Simulation summary

compound	symmetry	system	method	remark	result
orthorhombic MnFeGe(001) surface	Pnma, #62	11.2 Å film	HISS	doubtful: it includes the strain energy of another functional's geometry	surface energy per unit area 1.18 J/m2
orthorhombic Pd<sub>7</sub>BiAs<sub>2</sub>	Fmmm, #69	point defect Au<sub>Pd</sub> (4-fold site), 1 in 21	PET-OMAD-S (machine-learned potential)	doubtful	substitution energy 1.13 eV
trigonal MnCu<sub>3</sub>Al<sub>6</sub>(11-20) surface	P3m1, #156	6.1 Å film	HSE06	-	magnetic moment per atom 0.38 μB per atom
Co2Ti3Ge4	C2/m	-	r2SCAN+rVV10	-	DOS within ~0.4 eV of E<sub>F</sub> 0.652 states/eV per atom
tetragonal Co<sub>3</sub>Ga<sub>2</sub>(110) surface	P4/mmm, #123	7.9 Å film	HSE03	doubtful: the cells may be in different spin or electronic states, so their differences needn't come from the stated change	magnetic moment per atom 0.97 μB per atom
rhombohedral PtAgBi<sub>6</sub>(11-20) surface	R-3, #148	10.5 Å film	HSE06	-	DOS within ~0.2 eV of E<sub>F</sub> 0.399 states/eV per atom
monoclinic ScHf<sub>3</sub>Te<sub>8</sub>	C2/m, #12	ultrathin sheet, 2 layers	optB88-vdW	doubtful	workfunction 5.42 eV
Nb5In2	C2/m	(100) surface, 14.9 Å film	optB88-vdW	-	DOS within ~0.2 eV of E<sub>F</sub> 0.832 states/eV per atom
monoclinic Ir<sub>2</sub>Co(100) surface	C2/m, #12	9.3 Å film	GGA-PBEsol	-	DOS within ~0.2 eV of E<sub>F</sub> 1.442 states/eV per atom; spin polarization around the Fermi energy -13.58 %; largest local magnetic moment (spin contribution) 1.482 Bohr magnetons
SbS2	-	Bi substituting for S (next to 1 Sb) in a sheet, 1 in 20	r2SCAN+D4	doubtful	EA 4.48 eV
monoclinic BaAuO<sub>2</sub>	C2/m, #12	-	SevenNet-0 (machine-learned potential)	-	volume 18.9 Å³/atom
Hf4TaC3N2	Cm	-	HSE06	-	DOS within ~0.4 eV of E<sub>F</sub> 0.201 states/eV per atom
La5Sb3Br	P63/mcm	neutral Sb vacancy, 36-atom cell	r²SCAN	-	DOS within ~0.4 eV of E<sub>F</sub> 0.814 states/eV per atom
NbRuP	Pnma	-	WC	-	calculated bandgap energy 0.00 eV
monoclinic CuSO<sub>4</sub>	P2<sub>1</sub>/m, #11	ultrathin sheet, 2 layers	r2SCAN+D4	not the ground state	largest local magnetic moment (spin contribution) 0.671 Bohr magnetons
BaFeP	P4/nmm	(100) surface, 5.7 Å film	GGA-PBEsol	-	surface energy per unit area 1.10 J/m2
tetragonal Ti<sub>3</sub>MnRh<sub>2</sub>	P4/mmm, #123	-	GGA-PBEsol	-	DOS within ~0.4 eV of E<sub>F</sub> 0.781 states/eV per atom
cubic Pd<sub>3</sub>Cu(311) surface	Pm-3m, #221	11.5 Å film	GGA-PBEsol	-	surface energy per unit area 1.97 J/m2
orthorhombic SrCuO<sub>2</sub>	-	point defect Cd<sub>Cu</sub>, 1 in 8	HSE06	doubtful: this method may have relaxed the cell to another structure than the given one	DOS within ~0.4 eV of E<sub>F</sub> 0.126 states/eV per atom
cubic AgAuPdSn(110) surface	F-43m, #216	4.6 Å film	HISS	doubtful	workfunction 4.44 eV
tetragonal ordered Sn<sub>0.125</sub>Ge<sub>0.625</sub>Si<sub>0.25</sub>	I-4, #82	point defect In<sub>Sn</sub>, 12.5% In	r²SCAN	-	lattice constant a 5.718 Å; lattice parameter c 11.41 Å; avg. dopant–NN distance (4 neighbors) 2.589 Å; change in cell volume per atom -0.090 %
triclinic MgCd<sub>5</sub>S<sub>2</sub>Te<sub>4</sub>	P1, #1	point defect Hg<sub>Cd</sub> (site 4 of 5), 1 in 10	r²SCAN	-	lattice constant a 4.450 Å; b lattice parameter 7.742 Å; lattice parameter c 11.81 Å; avg. dopant–NN distance (4 neighbors) 2.781 Å; change in cell volume per atom 0.159 %
tetragonal Au<sub>5</sub>Ag<sub>2</sub>Cu(100) surface	I4/mmm, #139	10.0 Å film	HSE06	-	workfunction 4.65 eV
FePt2Ni	P4/mmm	Cd substituting for Ni, 12.5% Cd	r²SCAN	-	lattice constant a 3.884 Å; lattice parameter c 3.658 Å; avg. dopant–NN distance (12 neighbors) 2.768 Å; change in cell volume per atom 1.980 %
tetragonal BaPd<sub>3</sub>Ga<sub>4</sub>	P4/mmm, #123	point defect V<sub>Ga</sub><sup>×</sup>, 32-atom cell	GGA-PBEsol	-	DOS within ~0.4 eV of E<sub>F</sub> 0.460 states/eV per atom
CoS2	Pa-3	neutral Co vacancy, 24-atom cell, Co-rich	SevenNet-l3i5 (machine-learned potential)	-	E<sub>f</sub> 1.20 eV
tetragonal MgPtAl<sub>5</sub>	P4/mmm, #123	point defect V<sub>Al</sub><sup>×</sup> (12-fold site), 28-atom cell	HSE06	-	DOS within ~0.4 eV of E<sub>F</sub> 0.309 states/eV per atom
CsB2TaO6	Pmn21	-	HSE06	-	calculated widest gap in the density of states around E<sub>F</sub> 5.054 eV; calculated E<sub>gap</sub> (HOMO-LUMO) 5.054 eV
Hf4Ru7Si6	Im-3m	neutral Ru vacancy (6-fold site), 34-atom cell, from the pure elements	GGA-PBEsol	-	E<sub>f</sub> 4.30 eV
rhombohedral Ba<sub>8</sub>Pd<sub>3</sub>P	R-3m, #166	-	r²SCAN	-	DOS within ~0.4 eV of E<sub>F</sub> 0.748 states/eV per atom
monoclinic K<sub>2</sub>BF<sub>6</sub>	Cm, #8	-	r2SCAN+D4	-	DOS within ~0.4 eV of E<sub>F</sub> 0.289 states/eV per atom
orthorhombic Li<sub>2</sub>CuPS<sub>4</sub>	Aem2, #39	-	PET-OMat-S+D3(BJ) (machine-learned potential)	-	Debye characteristic temperature from elastic data 338.7 K